DFT results

Within DFT-r2SCAN, hexagonal Ba3TiO5 (P63mc) (metal: Li, role: anode) is found to have an average discharge voltage to a 0.05 V cutoff vs. Li metal of 0.13 V, a Li storage capacity down to 0.05 V of 463 mAh/g and a volumetric change when discharged against lithium to a 0.05 V cut-off of 83 %.